DFT results

compound  case  method  remark  result
otherwise clean GaN(10-10), with one Al atom in the nearest like top site that isn't bonded to the site  reaction CH3* + H* → CH4(g) (recombinative desorption) at two bonded surface atoms (Ga-CH3 and N-H), 1.32 nm² supercell  r²SCAN+rVV10  -  zero-point vibrational energy correction to the barrier height -0.15 eV; change in the reaction energy on including ZPE, with the products fully separated -0.08 eV
H/Si(001)-(2×1)  reaction SiH4(g) + H* → SiH3* + H2(g) (exchange with a surface group; the two bonds swap partners) at a surface Ge atom next to Ge, 2.36 nm² supercell  r²SCAN+rVV10  -  ΔZPE‡ (transition state minus adsorbed state) -0.06 eV; ZPE correction to the transition state energy, referenced to the separated reactants -0.02 eV; ΔE_ZPE of adsorption, prior to reaction 0.04 eV; ZPE correction to the reaction energy, separated reactants → separated products -0.09 eV
clean Si(001)-2×1, with one As atom in the nearest like top site that isn't bonded to the site  reaction SiH2Cl2(g) → SiHCl2* + H* (dissociative adsorption) at the two atoms of one dimer (bare Si and bare Si), 2.36 nm² cell  r²SCAN+rVV10  -  ΔZPE‡ (transition state minus adsorbed state) -0.01 eV; ZPE correction to the transition state energy, referenced to the separated reactants -0.01 eV; ΔE_ZPE of adsorption, prior to reaction 0.00 eV; difference in zero-point energy between the product and the separated reactants (product minus reactants) 0.02 eV
surface-fluorinated monoclinic HfO2(-111) (F coverage: 18.3 atoms/nm²)  ligand transfer F* + TiCl4 → Cl* + TiFCl3, which hands Cl to a top Hf atom (originally bonded to 5 F and 3 O; already with 1 Cl in place of as many F), 1.31 nm² supercell  r²SCAN+rVV10  the saddle may be that of another motion; the starting surface has a lower form; the surface is metastable, as it has a lower form  zero-point energy correction to the activation barrier, relative to the adsorbed state -0.01 eV; ZPE correction to the transition-state energy (vs. separated reactants) 0.02 eV
β-Si3N4(0001) with 6.0 NH2 and 6.0 NH per nm²  reaction N-SiH2I* + H → N-SiH2* + HI (ligand's removal by a hydrogen atom; following N-H* + SiH2I2 → N-SiH2I* + HI; the grafted Si is bonded to one NH of the surface), 1.50 nm² cell  r²SCAN+rVV10  the saddle may be that of another motion  zero-point correction to the barrier height measured from the adsorbed reactants 0.05 eV; ZPE correction to the TS energy (relative to separated reactants) 0.09 eV
α-cristobalite SiO2(101) with a surface fluorine density of 4.9 nm⁻²  etch step (*O)SiF3 + HF(g) + H2O(g) → *OH + H2O(g) + SiF4(g) (HF breaking the last Si-O back bond, with H2O as the proton's relay; once the site has reacted with 2 HF), cell area 1.63 nm²  r²SCAN+rVV10  the saddle covers only a later part of the step  ΔZPE‡ (relative to the adsorbed state) 0.03 eV; zero-point energy correction to the TS energy with respect to the isolated reactants 0.21 eV
bare Si(001)-2×1 surface  reaction SiH4(g) → SiH3* + H* (dissociative adsorption) at the two atoms of one dimer (bare Si and bare Si), 2.36 nm² supercell  r²SCAN+rVV10  -  ΔZPE‡ (transition state minus adsorbed state) -0.02 eV; ZPE correction to the transition state energy, referenced to the separated reactants 0.02 eV; ΔE_ZPE of adsorption, prior to reaction 0.04 eV; difference in zero-point energy between the product and the separated reactants (product minus reactants) 0.06 eV
Ge(110) surface with its remaining dangling bonds terminated by H  reaction H2S(g) → SH* + H* (dissociative adsorption) at two bonded surface atoms (bare Ge and bare Ge), 1.36 nm² supercell  r²SCAN+rVV10  -  ΔZPE‡ (transition state minus adsorbed state) -0.09 eV; ZPE correction to the transition state energy, referenced to the separated reactants -0.02 eV; ΔE_ZPE of adsorption, prior to reaction 0.07 eV; difference in zero-point energy between the product and the separated reactants (product minus reactants) 0.05 eV
bare Si(001)-2×1 surface  reaction BH3(g) → BH2* + H* (dissociative adsorption; BH2 goes to the Si atom and H to the P atom) at the two atoms of one dimer (bare Si and bare P), 2.36 nm² supercell  r²SCAN+rVV10  -  ΔZPE‡ (transition state minus adsorbed state) -0.08 eV; ZPE correction to the transition state energy, referenced to the separated reactants 0.03 eV; ΔE_ZPE of adsorption, prior to reaction 0.11 eV; difference in zero-point energy between the product and the separated reactants (product minus reactants) 0.08 eV
bare Si(001)-(2×1) surface, biaxial strain +3.0%  reaction C (adatom) + Si (top layer) → C (top layer) + Si (adatom) (an adatom's exchange into the top layer), 2.51 nm² supercell  r²SCAN+rVV10  a bare dimer is flat rather than buckled in some state; on this stretched face a flat dimer may be lower  zero-point vibrational energy correction to the barrier height -0.03 eV; zero-point vibrational energy (ZPVE) correction to the reaction energy -0.01 eV
hydroxylated bixbyite In2O3(111), with 3.4 bridging OH per nm²  reaction OH* + EtSH → SEt* + H2O (surface group's replacement), 1.78 nm² cell  r²SCAN+rVV10  the saddle covers only a later part of the step  zero-point contribution to the forward activation energy, from the start of the path 0.00 eV; ZPE correction to the transition state energy, referenced to the separated reactants 0.10 eV
OH-covered a-InGaZnO4 with 6.9 OH nm⁻²  reaction O-H* + Hf(NMe2)4 → O-Hf(NMe2)3* + HNMe2 (first ligand exchange), 1.16 nm² supercell  r²SCAN+rVV10  a more strongly bound state lies off this path; one patch of a glass that a learned potential made  ΔZPE‡ (transition state minus adsorbed state) -0.06 eV; ΔE_ZPE of adsorption, prior to reaction 0.03 eV
hydroxylated MgO(111), with 13.1 bridging OH per nm²  reaction O-H* + InMe3 → O-InMe2* + CH4 (first ligand exchange), cell area 0.91 nm²  r²SCAN+rVV10  -  zero-point correction to the barrier height measured from the adsorbed reactants -0.15 eV; ZPE correction to the TS energy (relative to separated reactants) -0.11 eV; ΔE_ZPE for reactant adsorption before reaction 0.04 eV; ZPE correction to the reaction energy from separated reactants to separated products -0.02 eV
clean (001) surface of anatase TiO2  etch step *TiF + HF(g) → *TiF-F + H (on 1 OH) (HF splitting its H-F bond; once the site has reacted with 1 HF), 1.28 nm² supercell  r²SCAN+rVV10  -  zero-point energy correction to the activation barrier, relative to the adsorbed state -0.02 eV; ZPE correction to the transition-state energy (vs. separated reactants) 0.06 eV; zero-point vibrational energy correction to the adsorption energy before reaction 0.08 eV; reaction ZPE change, ΔZPE_rxn (product minus separated reactants) 0.11 eV
6-fold site of α-AlF3(01-12)  ligand transfer F* + Al(CH3)3 → CH3* + AlF(CH3)2, which hands CH3 to a top Al atom (originally bonded to 6 F), 1.92 nm² supercell  r²SCAN+rVV10  the saddle may be that of another motion  zero-point energy correction to the activation barrier, relative to the adsorbed state -0.09 eV; ZPE correction to the transition-state energy (vs. separated reactants) 0.05 eV